HSE06 on r2SCAN geometries gives a Zn atom (neighbours O at 1.90, 1.94 and 2.01 Å; nearest metal Ga at 2.86 Å; 1.89 Å from the defect) at an O vacancy holding one H (charge 0; as H on metal; the missing O was bonded to 1 Ga and 2 Zn; nearest metals Ga at 1.6 Å, Zn at 1.9 Å, Zn at 1.9 Å, Zn at 2.9 Å and Ga at 3.2 Å) in non-crystalline Ga-Zn oxide of metal composition Ga:Zn = 1:5 (remark: a learned potential made the glass; it may ionize in a larger cell; this form is never the stable one in HSE06) a net s spin on the atom (in its PAW sphere) of 0.029 electrons, a net p spin on the atom (in its PAW sphere) of 0.035 electrons and a net d spin on the atom (in its PAW sphere) of 0.010 electrons.
PBEsol on HSE06 geometries gives a pair made of aluminum-site magnesium and aluminum-site germanium in aluminum nitride (AlN) (charge -1, spin 1/2, about C1 symmetry, nucleus: Al with 4 N at 1.84 to 1.90 Å, 3.22 Å from the atom with the most spin) (remark: this charge is never the stable one; the isotropic part lacks core polarization) an isotropic ²⁷Al hyperfine coupling a of 23.2 MHz and an axial ²⁷Al hyperfine coupling b (A∥ = a + 2b) of 1.81 MHz.
DFT-HSE06 gives gallium-site molybdenum in beta-gallium oxide (space group C2/m) (on Ga bonded to 4 O at 1.84 Å on average, magnetization 0 μB per cell at charge +3 and 1 μB per cell at charge +2, not the lowest-energy form at charge +2) (remark: such energies were too low in their lab check) a vertical emission energy if radiative (electron capture at charge +3) of 1.21 eV and a vertical photoionization energy (electron release from charge +2) of 3.72 eV.
DFT-r2SCAN predicts that H diffusion along the Σ7 (321)[-111] symmetric tilt grain boundary in bcc Mo (remark: this method missed its lab check) has an energy of the substitutional H above the most stable state of H there of 1.46 eV and an energy of the interstitial H above the most stable state of H there of 0.00 eV.
r2SCAN+rVV10//rev-vdW-DF2 gives the reaction CoH(PF3)4(g) + 2 SiH3N(CH3)2(g) → CoSi2(s) + 2 HN(CH3)2(g) + 4 PF3(g) + 5/2 H2(g) (remark: this method missed its lab check, putting depositions too far uphill) an electronic reaction energy of 1.74 eV, a reaction free energy with each gas at 1 bar (200 °C) of -2.11 eV, a reaction free energy with each gas at 1 bar (300 °C) of -2.86 eV and a reaction free energy with each gas at 1 bar (400 °C) of -3.60 eV.
DD-PBE0 on HSE06 geometries predicts that Ga on Mg's site in MgO (space group Fm-3m) (charge 0, spin 1/2, about Oh symmetry) (remark: this charge is never the stable one) has a net spin on all the Ga atoms of 0.40 electrons, a net spin on all the Mg atoms of 0.09 electrons and a net spin on all the O atoms of 0.52 electrons.
transition-state theory with Eckart tunneling on PBE0-D3(BJ)//ωB97X-D3(BJ) gives the gas-phase silylation ScCp2Cl + Si2H6 → Sc(SiH3)Cp2 + SiH3Cl (remark: not checked against measurements) a log10 of the rate constant in cm³ molecule⁻¹ s⁻¹ (100 °C, high-pressure limit) of -29.4, a log10 of the rate constant in cm³ molecule⁻¹ s⁻¹ (200 °C, high-pressure limit) of -26.6, a log10 of the rate constant in cm³ molecule⁻¹ s⁻¹ (300 °C, high-pressure limit) of -24.8 and a log10 of the rate constant in cm³ molecule⁻¹ s⁻¹ (400 °C, high-pressure limit) of -23.4.
HISS predicts that a pair made of interstitial hydrogen and hafnium-site magnesium in monoclinic hafnium oxide (space group P2_1/c) (total magnetic moment 0 μB for q = +1 and 1 μB for q = 0) (remark: one charge is never the lowest (negative U); one vibration describes it poorly; such values missed their lab check) has an effective phonon energy (charge +1, along the +1/0 configuration coordinate) of 83 meV and an effective phonon energy (charge 0, along the +1/0 configuration coordinate) of 29 meV.